Q: What does r²SCAN+rVV10 give for Ca1 Lu2 S5 Se1 Zr1 (No. 8) (anion: S)?
A: The hydrolysis reaction energy ΔE for H$_2$S generation is -0.98 eV per H₂O.